DFT results

one-shot HSE06 on r²SCAN+rVV10 orbitals and geometries predicts that a free-standing (111) film of 5 cation layers cut from monoclinic (P21/c) ZrO2 (with 2 × (O replaced by NH) on each face per 49 Å² cell) (remark: not checked against measurements) has a γ<sub>surf</sub> (mean of both faces, relative to the crystal and free NH3 and H2O at 0 K) of 1.85 J m⁻², a relative energy ΔE with the bulk m-phase (P21/c) and isolated NH<sub>3</sub> and H<sub>2</sub>O at 0 K as reference states of 569.7 meV per cation and a surface functionalization energy per O replaced by NH (from the bare film, reactant NH<sub>3</sub>, byproduct H<sub>2</sub>O, negative if downhill) of 0.933 eV. r²SCAN on r²SCAN+rVV10 geometries predicts that an unsupported 6-cation-layer Hf<sub>0.5</sub>Zr<sub>0.5</sub>O<sub>2</sub> (001) slab cleaved from the centrosymmetric orthorhombic Pbcn phase (indexing cell: 5.0 × 5.7 × 5.2 Å, cation order: alternating Hf/Zr planes, H<sub>2</sub>O coverage: 2 per 28 Å² cell on each face) (remark: the same calculation in r2SCAN+rVV10 missed its lab check) has a γ<sub>surf</sub> (mean of both faces, relative to the crystal and free H2O at 0 K) of -0.24 J m⁻² and an E<sub>ads</sub> per H<sub>2</sub>O on the clean slab (negative if exothermic) of -1.725 eV. PBEsol on r²SCAN+rVV10 geometries predicts that an isolated slab with 6 metal-atom layers built from bulk P42/nmc HfO<sub>2</sub> in the (110) orientation (3.6 × 3.6 × 5.2 Å cell setting, 1×2 lateral supercell, adsorbate-free, no symmetry breaking allowed) (remark: not checked against measurements; keeps its phase only while its symmetry is held) has a γ<sub>surf</sub> (mean of both faces) of 1.81 J m⁻², an energy above the bulk monoclinic (P21/c) polymorph of 625.6 meV per cation and an abs. face-to-face vacuum-level offset of 0.00 eV.